Calculated properties

Calculations on a two-dimensional crystal of Zr3VTe8 in R-3m (1-layer-thick film) with HSE06+D3(BJ) (remark: doubtful) yield an E_vac − E_F of 5.5 eV.
Calculations on Ti5V7 (10-10) in P-3m1 (4.3 Å thick layer) with hybrid DFT (HSE06) yield an E_vac − E_F of 4.0 eV.